First-principles data

With GW (G0W0 from r²SCAN), we obtain for Mg₃ZnO₄ [No. 221] (-3% [111] uniaxial strain) a computed band gap of 5.01 eV.
Calculations on Ca₄SeTe₃ [No. 65] (+1.5% [010] uniaxial strain) with r²SCAN+SOC yield a computed band gap of 1.73 eV.